First-principles data

We ran DFT-r2SCAN on an ordered In₀.₆Ga₀.₄P₀.₄As₀.₆(010) slab (#8) (t_film = 4.1 Å) and found that its electron affinity is 3.51 eV.
We ran PET-OMat-S (machine-learned potential) on MgLaZnIn₂ (#119) and found that its shear modulus (Hill average) is 26.32 GPa, its Young's modulus (Hill average) is 67.41 GPa, its elastic constant C11 is 76.25 GPa, its elastic constant C12 is 37.40 GPa, its elastic constant C13 is 36.93 GPa and its elastic constant C33 is 86.88 GPa.